First-principles data

| Crystal | Space group | Method | Result |
|---|---|---|---|
| LiGaUBr6 | P-31c | r2SCAN+U | local magnetic moment on U 1.94 μB |
| Au4PtMg2 | I4/mmm | r2SCAN | K_0 125 GPa |
| CuTb2LiO2Se2 | P-4m2 | r2SCAN | electron effective mass 0.47 m0 |
| TlK4Cl5 | Immm | r2SCAN+rVV10 | calculated E_g^dir (with SOC) 3.86 eV |
| Al9Co4Y11 | Cmmm | r2SCAN | electric field gradient V_zz at Co 8.60 ×10²¹ V/m²; EFG asymmetry parameter η at the Co site 0.56; Co quadrupolar coupling constant C_Q (absolute value) 87.3 MHz; highest ν_NQR(Co) 18.1 MHz |
| BiPm2Cs3S6 | C2/m | r2SCAN+rVV10 | formation enthalpy -1.75 eV/atom |
| CuY | Cmcm | r2SCAN | volume 21.5 Å³/atom |
| PdCu2Te4 | Imma | r2SCAN | reflectance at 450 nm 56 %; reflectance at 550 nm 62 %; reflectance at 633 nm 58 %; reflectance at 650 nm 59 % |
| Al2PbO5 | Cmcm | r2SCAN shifted to the HSE06 gap | refractive index n_a at 589 nm 1.92; refractive index n_b at 589 nm 1.97; refractive index along the c axis at 589 nm 2.18 |
| Ga2MgLa3 | P4/mmm | r2SCAN | L* (CIELAB colour) 82; CIE 1976 a* coordinate -4; b* value 1; CIELAB chroma 4 |
| Sc2SbSe | P-6m2 | r2SCAN | real part of the dielectric constant at a wavelength of 633 nm 5.4; absorptive part ε_2 of the complex permittivity for 633 nm light 9.2 |
| Zn3PtCa2 | P6_3/mmc | r2SCAN | imaginary part of the interband dielectric function at 0.5 eV 80; imaginary part of the interband dielectric function at 0.75 eV 64; imaginary part of the interband dielectric function at 1 eV 26; imaginary part of the interband dielectric function at 1.25 eV 17; imaginary part of the interband dielectric function at 1.5 eV 16; imaginary part of the interband dielectric function at 2 eV 16 |